hexagonal boron nitride, carbon-for-nitrogen substitution by DD-RSH-CAM => nearest-neighbour distance d_NN of C (neighbour: B), charge +1 1.55 angstrom, off-center displacement of C (charge state +1) 0.01 angstrom, nearest-neighbour distance d_NN of C (neighbour: B), charge 0 1.52 angstrom, off-center displacement of C (charge state 0) 0.01 angstrom